Computed values

an O vacancy holding two H in amorphous InGaZnO4 | HISS (remark: a learned potential made the glass; not checked against measurements; some of its traps are shallow in r2SCAN, and may ionise in a larger cell) | σ of ε(+2/0) over sites 0.23 eV | transition energy E(+2/0), standard deviation over sites, after any downhill jump in each charge state 0.26 eV
F on O's site in amorphous In-Ga-Zn oxide (In:Ga:Zn = 4:1:1) | r2SCAN meta-GGA (remark: a learned potential made the glass; not checked against measurements; some sites trap no further electrons; some of its traps are shallow in r2SCAN, and may ionise in a larger cell) | σ of ε(+1/-1) over sites 0.35 eV
H_O (one H on an O site) in amorphous In-Ga-Zn oxide with In:Ga:Zn = 5:1:6 | HSE06 (relaxed in HSE06) (remark: a learned potential made the glass; not checked against measurements; the RPA puts such levels lower in energy; leaves out sites that trap nothing; some of its traps are shallow in r2SCAN, and may ionise in a larger cell) | σ of ε(+1/-1) over sites 0.32 eV | transition energy E(+1/-1), standard deviation over sites, after any downhill jump in each charge state 0.31 eV
O vacancy holding one H in amorphous In-Ga oxide (In:Ga = 1:5) | HSE06 hybrid DFT (remark: a learned potential made the glass; not checked against measurements; the RPA puts such levels lower in energy; some of its traps are shallow in r2SCAN, and may ionise in a larger cell) | σ of ε(+1/-1) over sites 0.27 eV | transition energy E(+1/-1), standard deviation over sites, after any downhill jump in each charge state 0.29 eV
nitrogen substituting for oxygen in amorphous indium gallium zinc oxide (In:Ga:Zn = 3:1:2) | HISS (remark: a learned potential made the glass; not checked against measurements, and a related check on crystals missed) | σ of ε(+1/-1) over sites 0.24 eV | std. dev. among sites of the +1/-1 transition energy level w.r.t. the VBM 0.27 eV
interstitial H in amorphous In-Zn oxide (In:Zn = 1:5) | HSE06 (relaxed in HSE06) (remark: a learned potential made the glass; not checked against measurements; the RPA puts such levels lower in energy; some of its traps are shallow in r2SCAN, and may ionise in a larger cell) | σ of ε(+1/-1) over sites 0.22 eV | transition energy E(+1/-1), standard deviation over sites, after any downhill jump in each charge state 0.26 eV
N-for-O substitution in amorphous In-Ga oxide with 3 In to every 1 Ga | HISS (remark: a learned potential made the glass; not checked against measurements, and a related check on crystals missed; a single hole may be bound too weakly) | σ of ε(+1/0) over sites 0.39 eV | σ of ε(0/-1) over sites 0.47 eV | std. dev. among sites of the +1/0 transition energy level w.r.t. the VBM 0.41 eV | std. dev. among sites of the 0/-1 transition energy level w.r.t. the VBM 0.48 eV
an O vacancy holding two H in amorphous In-Ga-Zn oxide (In:Ga:Zn = 1:3:6) | HSE06 (relaxed in HSE06) (remark: a learned potential made the glass; not checked against measurements; the RPA puts such levels lower in energy) | σ of ε(+2/0) over sites 0.17 eV | transition energy E(+2/0), standard deviation over sites, after any downhill jump in each charge state 0.14 eV
an O vacancy holding two H in amorphous Ga2O3 | DD-PBE0 (remark: a learned potential made the glass; not checked against measurements) | σ of ε(+2/0) over sites 0.09 eV | transition energy E(+2/0), standard deviation over sites, after any downhill jump in each charge state 0.12 eV
an O vacancy holding one H in amorphous In-Ga-Zn oxide (In:Ga:Zn = 1:1:4) | r2SCAN meta-GGA (remark: a learned potential made the glass; not checked against measurements; the RPA puts such levels lower in energy; some of its traps are shallow in r2SCAN, and may ionise in a larger cell) | σ of ε(+1/-1) over sites 0.21 eV | transition energy E(+1/-1), standard deviation over sites, after any downhill jump in each charge state 0.19 eV
an O vacancy holding two H in amorphous In-Ga oxide (In:Ga = 1:2) | HSE06 hybrid DFT (remark: a learned potential made the glass; not checked against measurements; the RPA puts such levels lower in energy) | σ of ε(+2/0) over sites 0.27 eV | transition energy E(+2/0), standard deviation over sites, after any downhill jump in each charge state 0.23 eV
H interstitial in 10:1:1 (In:Ga:Zn) amorphous In-Ga-Zn oxide | HISS (remark: a learned potential made the glass; not checked against measurements; some of its traps are shallow in r2SCAN, and may ionise in a larger cell) | σ of ε(+1/-1) over sites 0.28 eV | transition energy E(+1/-1), standard deviation over sites, after any downhill jump in each charge state 0.24 eV
N on O's site in amorphous In-Ga oxide (In:Ga = 2:1) | r2SCAN meta-GGA (remark: a learned potential made the glass; not checked against measurements, and a related check on crystals missed; a single hole may be bound too weakly) | σ of ε(+1/0) over sites 0.45 eV | σ of ε(0/-1) over sites 0.24 eV | std. dev. among sites of the +1/0 transition energy level w.r.t. the VBM 0.41 eV | std. dev. among sites of the 0/-1 transition energy level w.r.t. the VBM 0.28 eV
H interstitial in 2:1:3 (In:Ga:Zn) amorphous In-Ga-Zn oxide | HSE06 hybrid DFT (remark: a learned potential made the glass; not checked against measurements; the RPA puts such levels lower in energy; some of its traps are shallow in r2SCAN, and may ionise in a larger cell) | σ of ε(+1/-1) over sites 0.21 eV | transition energy E(+1/-1), standard deviation over sites, after any downhill jump in each charge state 0.22 eV